ordered YOBr0.5I0.5 (space group P4mm)
functional: LDA (VWN)
calculated E_g^dir: 3.502 eV

HgGa2Se2Te2 (space group C2), S atom occupying a Te lattice site, site fraction 1/10
functional: GGA-PBEsol
calculated widest DOS gap near the Fermi level E_F: 0.658 eV
calculated energy gap between occupied and unoccupied states: 0.658 eV